Relaxed structures from a DFT study of F on O's site next to a vacancy of O in ZrSiO4 (I41/amd)

They can include metastable forms and reference structures, such as a clean host or a free molecule. Learned potentials proposed many of the starting structures, and made any amorphous part.

A periodic cell (FO118Si30Zr30, charge +3), relaxed in HSE06:
179
Lattice="-9.9233 3.3078 -8.9489 3.3078 9.9233 8.9489 9.9233 -3.3078 -8.9489" pbc="T T T"
O 0.025 1.219 -15.979
O 1.172 3.366 -14.459
O 1.202 0.001 -13.826
Si -0.064 3.187 -13.468
Zr 3.305 0.013 -13.415
O 3.285 2.105 -13.006
O -0.441 4.515 -12.464
O 0.021 2.102 -12.293
Si 3.304 3.32 -11.937
O 2.086 -0.004 -11.509
O 4.516 0.011 -11.517
O 2.121 6.62 -11.522
O 4.513 3.311 -10.867
O 2.068 3.356 -10.876
F -4.573 3.283 -10.764
O -2.032 3.472 -10.801
Si 3.305 0.005 -10.44
Zr -6.644 3.31 -10.422
Si 3.343 6.619 -10.435
Zr 0.072 3.2 -10.303
O 0.066 5.384 -10.091
O 6.607 -1.185 -10.032
O -0.004 1.166 -9.992
O 6.604 1.253 -10.046
O -3.283 1.245 -9.383
O 3.286 1.225 -9.372
O 3.319 5.399 -9.374
O 3.304 7.832 -9.366
O -3.458 5.371 -9.347
Si 6.604 0.042 -8.988
Zr 3.333 3.312 -8.951
Si 0.004 6.578 -8.979
Zr -3.344 3.29 -8.932
Zr 3.301 9.923 -8.932
O 5.397 3.353 -8.569
O -7.84 3.319 -8.528
O -5.411 3.307 -8.505
O -1.209 3.266 -8.506
O 1.219 3.256 -8.498
O 1.214 -0.038 -7.861
O 5.397 0.033 -7.897
O 7.812 0.04 -7.899
O -1.222 6.541 -7.918
O 1.209 6.596 -7.895
O 5.406 6.634 -7.884
Zr 3.285 -0.006 -7.46
Si 6.615 3.375 -7.518
Zr 3.314 6.613 -7.463
Si -6.633 3.33 -7.446
Si -0.007 3.264 -7.421
Zr -3.312 6.607 -7.444
O 3.281 4.513 -7.055
O -3.317 2.088 -7.042
O 3.319 2.08 -7.047
O -3.3 4.516 -7.042
O 3.299 8.705 -7.037
O 0.001 2.055 -6.356
O 6.599 2.158 -6.444
O -6.635 4.543 -6.374
O 0.003 4.492 -6.378
O 6.587 4.568 -6.414
O -0.002 8.698 -6.388
O 6.599 -2.072 -6.234
Zr 6.603 0.095 -6.098
Si -3.314 3.303 -5.966
Si 3.264 3.298 -5.984
Zr -6.609 6.624 -5.956
Zr 0.008 6.556 -6.006
Zr 6.622 6.675 -5.978
Si 3.305 9.919 -5.965
O -4.517 6.628 -5.555
O -2.082 6.622 -5.569
O 2.092 6.601 -5.562
O 8.627 -0.196 -5.549
O 2.144 0.005 -5.539
O 4.61 -0.016 -5.502
O 4.532 6.596 -5.549
O -4.532 3.315 -4.897
O -2.099 3.297 -4.893
O 2.075 3.285 -4.888
O 4.498 3.306 -4.928
O -2.071 9.908 -4.897
O 2.084 9.925 -4.89
O 8.681 3.385 -4.848
Zr 6.518 3.407 -4.605
Si 3.36 0.004 -4.459
Zr -0.018 3.274 -4.457
Si -3.294 6.628 -4.489
Si 3.308 6.595 -4.485
Zr 0.003 9.725 -4.466
O 6.789 1.206 -4.159
O 0.005 5.361 -4.069
O -6.62 7.843 -4.059
O 0.015 7.764 -4.068
O 6.615 7.828 -4.057
O -0.007 1.194 -4.036
O 6.671 5.384 -4.025
O -3.31 1.232 -3.386
O 3.346 1.218 -3.383
O -3.301 5.415 -3.42
O 3.311 5.382 -3.41
O 9.918 5.432 -3.385
O -3.286 7.844 -3.414
O 3.298 7.813 -3.41
Si 7.873 1.251 -3.001
Zr -3.317 3.33 -3.001
Zr 3.267 3.299 -2.978
Zr 10.058 3.447 -2.987
Si 0.011 6.547 -2.977
Si 6.63 6.627 -2.972
Zr -3.3 9.941 -2.986
Zr 3.325 9.876 -2.985
O -1.226 3.31 -2.558
O 1.204 3.295 -2.553
O 5.412 3.337 -2.628
O -5.383 9.928 -2.573
O -1.178 9.98 -2.616
O 1.209 9.978 -2.612
O 7.804 2.863 -2.5
O 1.204 -0.006 -1.896
O -1.206 6.6 -1.92
O 1.224 6.589 -1.911
O 5.409 6.61 -1.909
O 7.844 6.63 -1.893
Si -0.015 3.31 -1.484
Si 6.501 3.263 -1.457
Zr -3.302 6.643 -1.531
Zr 3.315 6.59 -1.495
Si 0.013 9.96 -1.505
Zr 9.923 6.671 -1.448
O 3.315 2.095 -1.063
O 3.308 4.512 -1.076
O 9.892 4.514 -1.089
O -3.284 8.731 -1.091
O 3.294 8.678 -1.079
O -3.294 11.152 -1.077
O 6.683 4.508 -0.477
O -0.015 2.098 -0.405
O 0 4.525 -0.407
O 0.008 8.729 -0.447
O 6.616 8.715 -0.412
Si 3.302 3.309 0.013
Zr 0.006 6.627 -0.005
Zr 6.62 6.63 0.002
Si -3.297 9.939 -0.005
Si 3.301 9.863 0.024
O 2.088 6.601 0.425
O 4.528 6.606 0.416
O -2.086 6.666 0.387
O 8.714 6.679 0.461
O 11.129 6.686 0.47
O 2.086 3.313 1.091
O 4.52 3.334 1.083
O -2.085 9.944 1.074
O 2.091 9.888 1.093
Zr 0.007 3.303 1.465
Si 3.31 6.607 1.488
Zr 0.006 9.919 1.496
Si 9.917 6.671 1.554
O -0.076 5.384 1.949
O 6.63 5.399 1.887
O -0.002 7.824 1.912
O 6.631 7.835 1.914
O 3.308 5.4 2.571
O 3.315 7.817 2.574
O -3.33 12.039 2.577
Si -0.038 6.62 2.998
Si 6.637 6.608 2.973
Zr 3.319 9.902 3.012
O -1.215 9.935 3.405
O 1.217 9.922 3.412
O 1.191 6.591 4.079
O 5.423 6.614 4.05
Zr 3.352 6.613 4.451
Si -0.001 9.961 4.475
O 3.303 8.693 4.904
O 6.647 8.714 5.561
Si 3.295 9.906 5.985
O 2.077 9.905 7.062

A periodic cell (FO118Si30Zr30, charge +1), relaxed in HSE06:
179
Lattice="-9.9233 3.3078 -8.9489 3.3078 9.9233 8.9489 9.9233 -3.3078 -8.9489" pbc="T T T"
O 0.002 1.219 -15.984
Si -0.009 0.005 -14.909
O 1.205 3.314 -14.496
O 1.204 -0.001 -13.832
Zr 3.302 -0.007 -13.414
Si -0.009 3.304 -13.423
O 3.314 2.092 -13.002
O 0.009 2.099 -12.334
O -0.003 4.51 -12.334
Si -3.466 3.061 -12.126
Si 3.341 3.308 -11.937
O 2.092 0.001 -11.51
O 4.522 -0.001 -11.509
O 2.089 6.611 -11.511
F -2.1 3.247 -11.017
O 2.125 3.309 -10.853
O 4.542 3.311 -10.854
O -4.485 3.261 -10.849
Si 3.309 -0.001 -10.436
Zr -6.623 3.307 -10.448
Zr 0.114 3.307 -10.449
Si 3.304 6.617 -10.435
O 6.616 -1.209 -10.028
O -0.002 1.223 -10.025
O 6.62 1.224 -10.028
O 0 5.394 -10.024
O -3.283 1.241 -9.371
O 3.305 1.218 -9.366
O -3.285 5.357 -9.38
O 3.307 5.398 -9.364
O 3.301 7.832 -9.361
Si -0.006 0.003 -8.951
Si 6.617 0.008 -8.963
Si -0.001 6.614 -8.95
Zr 9.915 -3.305 -8.944
Zr -3.375 3.304 -8.891
Zr 3.337 3.309 -8.931
O -1.23 3.308 -8.608
O -7.843 3.306 -8.533
O -5.42 3.31 -8.515
O 1.212 3.306 -8.539
O 5.412 3.318 -8.528
O 1.21 0.002 -7.878
O 5.402 0.007 -7.887
O 7.83 0.006 -7.884
O -1.217 6.615 -7.877
O 1.212 6.615 -7.874
O 5.402 6.615 -7.873
Zr 3.297 -0.006 -7.463
Si -0.035 3.306 -7.49
Si 6.629 3.329 -7.458
Zr -3.306 6.621 -7.453
Zr 3.31 6.618 -7.454
Si -6.645 3.308 -7.445
O -3.324 2.097 -7.033
O 3.32 2.09 -7.039
O -3.322 4.517 -7.033
O 3.313 4.519 -7.039
O 3.295 8.711 -7.031
O -0.033 2.095 -6.41
O 6.622 2.107 -6.388
O -6.633 4.523 -6.376
O -0.032 4.519 -6.411
O 6.623 4.529 -6.374
O -0.003 8.724 -6.365
O 6.613 -2.074 -6.297
Zr -0.007 0.001 -5.968
Zr 6.613 0.045 -6.021
Si -3.318 3.307 -5.95
Si 3.309 3.304 -5.964
Zr -6.616 6.617 -5.965
Zr 0.001 6.609 -5.979
Zr 6.614 6.613 -5.958
O 2.092 0.007 -5.553
O -2.091 6.619 -5.553
O 4.53 -0.025 -5.549
O 8.685 -0.029 -5.531
O -4.521 6.619 -5.548
O 2.09 6.612 -5.548
O 4.521 6.614 -5.546
O -4.532 3.307 -4.883
O -2.099 3.307 -4.889
O 2.088 3.303 -4.9
O 4.524 3.3 -4.889
O 8.704 3.292 -4.889
O -2.089 9.939 -4.885
O 2.081 9.948 -4.882
Si 3.306 -0.001 -4.481
Zr -0.004 3.306 -4.485
Zr 6.613 3.289 -4.46
Si -3.304 6.619 -4.476
Si 3.306 6.611 -4.474
Zr -0.007 9.891 -4.453
O 6.586 1.123 -4.072
O -0.006 1.217 -4.063
O 0.004 5.404 -4.071
O -6.607 7.832 -4.055
O 0.002 7.836 -4.053
O 6.618 5.384 -4.046
O 6.618 7.82 -4.048
O -3.311 1.213 -3.395
O 3.318 1.21 -3.403
O -3.303 5.404 -3.404
O 3.31 5.397 -3.4
O 9.92 5.399 -3.396
O -3.297 7.836 -3.403
O 3.301 7.829 -3.402
Si -0.006 0.004 -2.983
Zr -3.308 3.31 -2.982
Zr 3.306 3.306 -2.983
Zr 9.924 3.315 -2.985
Si 0.007 6.609 -2.986
Si 6.619 6.602 -2.976
Zr -3.321 9.924 -2.978
Zr 3.315 9.914 -2.982
O -1.212 3.311 -2.57
O 1.216 3.305 -2.571
O 5.403 3.282 -2.566
O 7.829 3.275 -2.569
O -5.404 9.928 -2.561
O -1.212 9.947 -2.567
O 1.205 9.961 -2.575
O 1.214 0.003 -1.914
O -1.207 6.614 -1.913
O 1.22 6.614 -1.913
O 5.402 6.608 -1.903
O 7.831 6.604 -1.894
Si 0.003 3.309 -1.496
Si 6.617 3.278 -1.491
Zr -3.293 6.622 -1.495
Zr 3.312 6.61 -1.49
Zr 9.922 6.622 -1.478
Si 0 9.941 -1.485
O 3.312 2.085 -1.073
O 3.312 4.517 -1.074
O 9.919 4.525 -1.069
O -3.301 8.715 -1.075
O 3.299 8.714 -1.079
O -3.31 11.144 -1.072
O 0.002 2.096 -0.417
O 0.006 4.524 -0.42
O 6.616 4.495 -0.415
O 0 8.721 -0.421
O 6.612 8.707 -0.413
Si 3.312 3.302 0
Zr 0.007 6.614 -0.003
Zr 6.615 6.609 0.004
Si -3.307 9.928 0.003
O -2.083 6.627 0.416
O 2.094 6.616 0.418
O 4.524 6.614 0.419
O 8.708 6.651 0.449
O 11.131 6.653 0.448
O 2.097 3.306 1.075
O 4.528 3.295 1.073
O -2.088 9.934 1.072
O 2.087 9.922 1.072
Zr 0.009 3.305 1.486
Si 3.308 6.616 1.493
Si 9.92 6.649 1.528
Zr 0 9.912 1.502
O -0.007 5.393 1.91
O 6.621 5.401 1.913
O -0.001 7.825 1.911
O 6.607 7.831 1.912
O 3.308 5.4 2.567
O 3.306 7.832 2.567
O -3.322 12.016 2.574
Si -0.004 6.608 2.984
Si 6.616 6.619 2.987
O -1.216 9.92 3.404
O 1.209 9.923 3.401
O 1.21 6.61 4.06
O 5.402 6.615 4.062
Zr 3.305 6.62 4.475
Si -0.003 9.923 4.48
O 3.301 8.711 4.893
O 6.622 8.71 5.547
O 2.09 9.926 7.048

A periodic cell (FO118Si30Zr30, charge -1), relaxed in HSE06:
179
Lattice="-9.9233 3.3078 -8.9489 3.3078 9.9233 8.9489 9.9233 -3.3078 -8.9489" pbc="T T T"
O 0.002 1.201 -15.99
O 1.206 3.309 -14.539
O 1.235 -0.071 -13.868
Zr 3.308 0 -13.421
Si 0.003 3.308 -13.412
O -3.155 2.097 -12.966
O 3.281 2.094 -13.001
O 0.21 2.015 -12.444
O 0.211 4.602 -12.443
Si -2.516 3.307 -11.986
Zr 0.026 -0.005 -11.945
Si 3.25 3.308 -11.911
O 2.106 -0.029 -11.513
O 4.528 -0.004 -11.512
O 2.105 6.64 -11.516
O 4.504 3.308 -10.873
F -4.632 3.307 -10.804
O 2.059 3.307 -10.817
Zr -0.251 3.309 -10.617
Si 3.315 -0.011 -10.436
Zr -6.679 3.307 -10.418
Si 3.314 6.62 -10.439
O -0.054 1.229 -10.059
O -0.06 5.388 -10.058
O 6.612 -1.219 -10.016
O 6.612 1.208 -10.017
O -3.311 1.232 -9.386
O 3.316 1.199 -9.361
O -3.31 5.387 -9.385
O 3.315 5.411 -9.362
O 3.31 7.837 -9.369
Si -0.006 0.028 -8.965
Zr -3.315 3.311 -8.957
Zr 3.251 3.303 -8.956
Si -0.015 6.589 -8.965
Si 6.613 -0.005 -8.937
O -1.214 3.31 -8.569
O -7.851 3.302 -8.519
O -5.426 3.312 -8.534
O 5.394 3.302 -8.54
O 1.302 3.31 -8.381
O 1.212 0.039 -7.888
O 5.399 -0.011 -7.865
O 7.831 -0.002 -7.87
O -1.225 6.614 -7.881
O 1.203 6.58 -7.889
O 5.401 6.614 -7.869
Zr 3.316 0.007 -7.453
Si -6.625 3.303 -7.45
Si -0.005 3.311 -7.474
Si 6.599 3.298 -7.458
Zr -3.313 6.611 -7.452
Zr 3.303 6.598 -7.462
O 3.285 8.695 -7.052
O -3.294 2.088 -7.026
O 3.353 2.073 -7.018
O -3.294 4.533 -7.025
O 3.354 4.53 -7.016
O 6.607 -2.09 -6.373
O -0.051 2.098 -6.378
O 6.601 2.083 -6.376
O -6.626 4.52 -6.38
O -0.054 4.524 -6.378
O 6.611 4.513 -6.383
O 0.001 8.707 -6.386
Zr 0.006 0.014 -5.973
Si -3.306 3.31 -5.963
Si 3.32 3.301 -5.965
Zr -6.638 6.616 -5.955
Zr -0.009 6.613 -5.969
Zr 6.614 6.604 -5.961
Si 3.314 9.904 -5.971
Zr 6.626 -0.001 -5.924
O 8.733 0.002 -5.576
O 2.087 6.609 -5.552
O 2.106 0.003 -5.543
O 4.545 -0.014 -5.515
O -4.532 6.617 -5.544
O -2.1 6.626 -5.542
O 4.522 6.621 -5.543
O -4.527 3.311 -4.895
O -2.103 3.31 -4.875
O 2.091 3.305 -4.904
O 4.524 3.288 -4.872
O 8.724 3.321 -4.898
O -2.089 9.938 -4.889
O 2.106 9.909 -4.894
Si 3.32 -0.003 -4.458
Zr -0.008 3.314 -4.485
Zr 6.628 3.271 -4.465
Si -3.318 6.618 -4.47
Si 3.302 6.61 -4.477
Zr 0.015 9.954 -4.464
O -0.005 1.22 -4.056
O -0.006 5.407 -4.054
O 6.619 5.389 -4.057
O -6.643 7.829 -4.053
O 0 7.839 -4.056
O 6.625 7.82 -4.056
O 6.766 1.207 -4.017
O -3.313 1.219 -3.402
O 3.296 1.209 -3.382
O -3.315 5.402 -3.397
O 3.301 5.394 -3.405
O 9.923 5.411 -3.397
O -3.314 7.834 -3.399
O 3.302 7.818 -3.396
Zr -3.308 3.31 -2.978
Zr 3.309 3.304 -2.985
Zr 9.947 3.313 -2.998
Si -0.01 6.626 -2.983
Si 6.614 6.604 -2.986
Zr -3.304 9.923 -2.98
O -1.216 3.309 -2.562
O 1.215 3.31 -2.567
O 5.403 3.3 -2.565
O 7.84 3.311 -2.565
O -5.394 9.923 -2.564
O -1.212 9.934 -2.57
O 1.226 9.923 -2.565
O 1.188 0.003 -1.903
O -1.226 6.622 -1.908
O 1.207 6.62 -1.909
O 5.398 6.608 -1.913
O 7.826 6.606 -1.906
Si 0.002 3.31 -1.491
Si 6.62 3.301 -1.497
Zr -3.339 6.612 -1.485
Zr 3.303 6.622 -1.493
Zr 9.913 6.611 -1.489
Si 0.004 9.933 -1.5
O 3.3 2.093 -1.07
O 3.315 4.525 -1.077
O 9.934 4.519 -1.067
O -3.305 8.709 -1.072
O 3.326 8.715 -1.069
O -3.317 11.138 -1.064
O 0 2.092 -0.42
O 0.001 4.527 -0.421
O 6.614 4.514 -0.418
O -0.001 8.72 -0.425
O 6.62 8.695 -0.416
Si 3.312 3.312 -0.001
Zr -0.012 6.621 -0.004
Zr 6.61 6.61 0.002
Zr 13.207 6.615 0.008
Si -3.309 9.92 0.005
O -2.101 6.605 0.423
O 2.092 6.625 0.415
O 4.522 6.609 0.414
O 8.7 6.615 0.424
O 11.126 6.626 0.422
O 2.096 3.314 1.065
O 4.526 3.305 1.073
O -2.09 9.923 1.073
O 2.091 9.93 1.065
Zr 0.005 3.311 1.497
Si 3.308 6.622 1.49
Si 9.913 6.617 1.499
Zr 0.002 9.933 1.488
O 0.009 5.416 1.903
O 6.616 5.401 1.913
O -0.01 7.844 1.892
O 6.611 7.832 1.912
O 3.308 5.407 2.564
O 3.33 7.843 2.554
O -3.299 12.008 2.564
Si 0.01 6.635 2.973
Si 6.619 6.619 2.986
O -1.212 9.921 3.399
O 1.219 9.92 3.401
O 1.239 6.687 4.026
O 5.404 6.614 4.059
Zr 3.31 6.614 4.473
Si 0.002 9.928 4.473
O 3.313 8.713 4.889
O 6.601 8.709 5.569
Si 3.289 9.925 5.961
O 2.076 9.925 7.036

A periodic cell (FO118Si30Zr30, charge +3), relaxed in DD-r2SCAN (25.7% exact exchange):
179
Lattice="-9.8774 3.2925 -8.9279 3.2925 9.8774 8.9279 9.8774 -3.2925 -8.9279" pbc="T T T"
Zr -0.006 0.001 -17.838
O 0.027 1.216 -15.935
O 1.17 3.356 -14.417
O 1.198 0.004 -13.797
Zr 3.29 0.015 -13.383
Si -0.06 3.176 -13.433
O 3.269 2.096 -12.969
O -0.443 4.495 -12.433
O 0.025 2.095 -12.266
Si 3.29 3.306 -11.908
O 2.076 -0.003 -11.475
O 4.496 0.013 -11.483
O 2.109 6.589 -11.488
O 2.058 3.345 -10.855
O 4.494 3.296 -10.844
O -2.024 3.454 -10.777
F -4.549 3.272 -10.743
Si 3.29 0.007 -10.413
Zr -6.613 3.297 -10.398
Si 3.326 6.59 -10.409
Zr 0.073 3.186 -10.277
O 0.062 5.358 -10.06
O 6.577 -1.179 -10.002
O -0.005 1.162 -9.962
O 6.574 1.25 -10.015
O -3.268 1.24 -9.363
O 3.27 1.222 -9.354
O 3.303 5.375 -9.355
O -3.442 5.35 -9.33
O 3.288 7.798 -9.348
Si 6.574 0.043 -8.964
Si 0.003 6.549 -8.956
Zr -3.326 3.277 -8.912
Zr 3.318 3.298 -8.928
O 1.214 3.243 -8.472
O -7.805 3.306 -8.503
O -5.385 3.294 -8.482
O -1.204 3.254 -8.48
O 5.372 3.34 -8.541
O 5.371 0.035 -7.882
O 7.778 0.04 -7.883
O -1.218 6.513 -7.902
O 1.204 6.569 -7.881
O 5.379 6.606 -7.87
O 1.209 -0.037 -7.846
Si 6.585 3.362 -7.498
Zr 3.27 -0.005 -7.441
Si -6.601 3.317 -7.429
Si -0.007 3.251 -7.403
Zr -3.296 6.579 -7.425
Zr 3.298 6.585 -7.444
O -3.301 2.079 -7.019
O 3.303 2.071 -7.023
O -3.285 4.498 -7.019
O 3.265 4.496 -7.031
O 3.284 8.666 -7.014
O 6.57 2.149 -6.431
O -6.603 4.526 -6.364
O 0.003 4.474 -6.367
O 6.557 4.55 -6.401
O -0.002 8.66 -6.374
O 0 2.047 -6.346
O 6.568 -2.059 -6.226
Zr 6.572 0.096 -6.08
Si -3.299 3.29 -5.951
Si 3.247 3.285 -5.969
Zr 0.007 6.53 -5.989
Zr 6.591 6.647 -5.962
Zr -6.579 6.596 -5.94
Si 3.291 9.875 -5.949
O 8.589 -0.195 -5.527
O 2.131 0.007 -5.519
O 4.586 -0.015 -5.484
O -4.497 6.598 -5.535
O -2.071 6.594 -5.549
O 2.082 6.574 -5.542
O 4.512 6.566 -5.53
O -4.512 3.301 -4.89
O -2.089 3.284 -4.886
O 2.063 3.271 -4.88
O 4.475 3.293 -4.92
O -2.06 9.865 -4.889
O 2.074 9.884 -4.882
O 8.638 3.368 -4.839
Zr 6.486 3.393 -4.592
Si -3.28 6.599 -4.476
Si 3.292 6.567 -4.474
Zr 0.003 9.689 -4.453
Si 3.342 0.006 -4.447
Zr -0.019 3.261 -4.445
O 6.754 1.2 -4.144
O 0.005 5.339 -4.054
O 0.015 7.734 -4.051
O -0.008 1.191 -4.021
O 6.642 5.361 -4.008
O -6.587 7.809 -4.042
O 6.584 7.796 -4.042
O -3.295 1.229 -3.382
O 3.331 1.216 -3.379
O -3.286 5.391 -3.415
O 3.295 5.358 -3.406
O 9.87 5.407 -3.38
O -3.271 7.811 -3.41
O 3.282 7.78 -3.407
Si 7.832 1.243 -2.992
Zr -3.302 3.316 -2.992
Zr 3.251 3.287 -2.97
Zr 10.007 3.429 -2.978
Si 0.011 6.52 -2.97
Si 6.6 6.6 -2.964
Zr 3.31 9.833 -2.975
Zr -3.286 9.896 -2.977
O 5.387 3.325 -2.617
O -5.359 9.885 -2.56
O -1.174 9.936 -2.603
O 1.204 9.935 -2.599
O 7.767 2.847 -2.491
O -1.222 3.297 -2.546
O 1.199 3.282 -2.541
O 1.2 -0.004 -1.895
O -1.202 6.572 -1.919
O 1.219 6.56 -1.911
O 5.383 6.582 -1.909
O 7.808 6.606 -1.893
Si -0.015 3.296 -1.48
Si 6.473 3.252 -1.454
Zr -3.287 6.614 -1.525
Zr 3.299 6.561 -1.49
Si 0.013 9.915 -1.5
Zr 9.876 6.641 -1.443
O 3.301 2.086 -1.054
O 3.294 4.493 -1.067
O 9.842 4.494 -1.082
O 3.277 8.638 -1.07
O -3.269 8.692 -1.082
O -3.278 11.104 -1.068
O 6.655 4.493 -0.481
O 0.008 8.689 -0.451
O -0.016 2.089 -0.408
O -0.001 4.507 -0.409
O 6.585 8.676 -0.415
Si 3.286 3.296 0.014
Zr 0.005 6.598 -0.004
Zr 6.589 6.601 0.003
Si 3.285 9.818 0.025
Si -3.282 9.895 -0.004
O -2.076 6.638 0.394
O 2.077 6.571 0.431
O 4.507 6.578 0.422
O 8.673 6.649 0.466
O 11.078 6.656 0.476
O 2.075 3.299 1.084
O 4.5 3.323 1.076
O 2.079 9.844 1.087
O -2.075 9.899 1.068
Zr 0.006 3.289 1.464
Si 3.294 6.578 1.487
Zr 0.006 9.875 1.495
Si 9.871 6.641 1.551
O 6.599 5.375 1.889
O -0.002 7.79 1.915
O 6.599 7.801 1.916
O -0.079 5.359 1.952
O 3.292 5.375 2.562
O 3.298 7.783 2.564
O -3.314 11.985 2.566
Si -0.039 6.59 2.993
Si 6.606 6.58 2.968
Zr 3.303 9.858 3.006
O -1.211 9.891 3.403
O 1.212 9.877 3.411
O 5.397 6.585 4.037
O 1.185 6.558 4.068
Zr 3.335 6.584 4.442
Si -0.002 9.916 4.467
O 3.286 8.653 4.9
O 6.615 8.675 5.544
Si 3.28 9.862 5.972
O 2.067 9.86 7.042

A periodic cell (FO118Si30Zr30, charge +1), relaxed in DD-r2SCAN (25.7% exact exchange):
179
Lattice="-9.8774 3.2925 -8.9279 3.2925 9.8774 8.9279 9.8774 -3.2925 -8.9279" pbc="T T T"
O 0.001 1.214 -15.942
Si -0.01 0.005 -14.875
O 1.201 3.299 -14.456
O 1.199 -0.001 -13.806
Zr 3.286 -0.007 -13.385
Si -0.01 3.289 -13.393
O 3.298 2.081 -12.968
O 0.004 2.088 -12.311
O -0.008 4.49 -12.311
Si -3.443 3.048 -12.094
Si 3.324 3.293 -11.91
O 2.08 0.001 -11.479
O 4.501 -0.001 -11.479
O 2.077 6.58 -11.48
F -2.09 3.234 -10.989
O -4.463 3.244 -10.83
O 2.112 3.293 -10.834
O 4.52 3.295 -10.834
Si 3.292 -0.001 -10.413
Zr -6.593 3.291 -10.425
Zr 0.108 3.292 -10.425
Si 3.287 6.586 -10.412
O 6.585 -1.205 -10.001
O -0.005 1.219 -9.997
O 6.588 1.219 -10.001
O -0.002 5.368 -9.996
O -3.266 1.235 -9.357
O 3.289 1.213 -9.35
O -3.269 5.331 -9.365
O 3.29 5.372 -9.348
O 3.285 7.797 -9.346
Zr 9.868 -3.29 -8.925
Si -0.007 0.003 -8.931
Si 6.586 0.008 -8.943
Zr -3.358 3.288 -8.873
Zr 3.319 3.294 -8.912
Si -0.002 6.584 -8.93
O -1.226 3.293 -8.584
O -7.809 3.291 -8.509
O -5.395 3.294 -8.493
O 1.206 3.291 -8.515
O 5.385 3.302 -8.504
O 1.204 0.003 -7.867
O 5.375 0.007 -7.874
O 7.794 0.005 -7.872
O -1.213 6.586 -7.865
O 1.207 6.585 -7.862
O 5.375 6.584 -7.861
Si -0.035 3.292 -7.473
Zr 3.281 -0.006 -7.447
Si -6.615 3.292 -7.429
Si 6.597 3.314 -7.441
Zr -3.291 6.59 -7.436
Zr 3.293 6.588 -7.438
O -3.308 2.086 -7.013
O 3.304 2.079 -7.019
O -3.307 4.497 -7.013
O 3.296 4.499 -7.019
O 3.278 8.67 -7.01
O -0.034 2.084 -6.401
O 6.59 2.097 -6.379
O -6.603 4.503 -6.368
O -0.033 4.501 -6.402
O 6.592 4.509 -6.365
O -0.004 8.684 -6.356
O 6.581 -2.063 -6.291
Zr -0.008 0.002 -5.956
Zr 6.582 0.044 -6.008
Si 3.293 3.289 -5.952
Zr -6.586 6.586 -5.952
Zr 0 6.581 -5.965
Si -3.303 3.291 -5.938
Zr 6.583 6.583 -5.945
O 2.08 0.007 -5.536
O 4.509 -0.024 -5.532
O 8.645 -0.028 -5.517
O -4.502 6.588 -5.531
O -2.081 6.589 -5.535
O 2.078 6.581 -5.531
O 4.501 6.583 -5.529
O -4.513 3.291 -4.879
O -2.089 3.291 -4.884
O 2.076 3.288 -4.895
O 4.504 3.284 -4.885
O 8.662 3.276 -4.884
O -2.079 9.894 -4.88
O 2.07 9.903 -4.877
Si 3.289 -0.001 -4.472
Zr -0.005 3.291 -4.476
Zr 6.582 3.273 -4.45
Si -3.29 6.588 -4.466
Si 3.29 6.581 -4.465
Zr -0.008 9.852 -4.442
O 6.56 1.115 -4.057
O 0.003 5.379 -4.057
O -0.007 1.212 -4.049
O 6.587 5.357 -4.033
O -6.577 7.797 -4.041
O 0.001 7.803 -4.039
O 6.587 7.784 -4.035
O -3.296 1.209 -3.393
O 3.303 1.205 -3.401
O -3.289 5.378 -3.402
O 3.294 5.371 -3.398
O 9.874 5.373 -3.395
O -3.283 7.8 -3.401
O 3.285 7.794 -3.4
Si -0.007 0.004 -2.977
Zr -3.293 3.295 -2.976
Zr 3.289 3.291 -2.977
Zr 9.878 3.3 -2.979
Si 0.006 6.58 -2.98
Si 6.587 6.571 -2.97
Zr -3.306 9.877 -2.972
Zr 3.299 9.868 -2.976
O -1.209 3.296 -2.56
O 1.211 3.29 -2.561
O 5.376 3.266 -2.556
O 7.793 3.261 -2.56
O -5.379 9.882 -2.551
O -1.208 9.9 -2.556
O 1.201 9.911 -2.564
O 1.209 0.003 -1.916
O -1.203 6.584 -1.915
O 1.215 6.584 -1.914
O 5.375 6.577 -1.905
O 7.795 6.573 -1.897
Si 0.001 3.293 -1.494
Si 6.586 3.263 -1.489
Zr -3.278 6.591 -1.493
Zr 3.296 6.58 -1.487
Zr 9.875 6.591 -1.477
Si 0 9.892 -1.482
O 3.296 2.074 -1.067
O 3.296 4.497 -1.068
O 9.873 4.505 -1.063
O -3.287 8.674 -1.068
O 3.283 8.673 -1.073
O -3.296 11.093 -1.066
O 0.001 2.085 -0.423
O 0.005 4.504 -0.426
O 6.584 4.476 -0.421
O -0.001 8.678 -0.424
O 6.58 8.665 -0.419
Si 3.296 3.287 -0.002
Zr 0.006 6.583 -0.004
Zr 6.584 6.578 0.003
Si -3.292 9.883 0.002
O -2.073 6.596 0.42
O 2.083 6.585 0.421
O 4.503 6.584 0.422
O 8.665 6.62 0.451
O 11.08 6.622 0.45
O 2.086 3.291 1.066
O 4.508 3.279 1.063
O -2.077 9.889 1.063
O 2.075 9.876 1.063
Zr 0.008 3.29 1.481
Si 3.292 6.585 1.489
Si 9.873 6.617 1.522
Zr -0.001 9.866 1.497
O -0.008 5.367 1.91
O 6.589 5.375 1.913
O -0.001 7.79 1.911
O 6.576 7.796 1.912
O 3.292 5.374 2.554
O 3.29 7.797 2.555
O -3.307 11.959 2.561
Si -0.004 6.577 2.976
Si 6.585 6.588 2.979
O -1.213 9.875 3.4
O 1.204 9.877 3.397
O 1.205 6.578 4.044
O 5.375 6.584 4.046
Zr 3.289 6.589 4.463
Si -0.004 9.877 4.469
O 3.285 8.669 4.886
O 6.59 8.669 5.528
O 2.078 9.88 7.024
